crystal; system; method; no. of unpaired e⁻ (charge +1); no. of unpaired e⁻ (charge 0); no. of unpaired e⁻ (charge -1)
ZnGeO₃ ilmenite; Li_Zn center; r2SCAN with HSE06 band edges; 0.00; 1; 0.00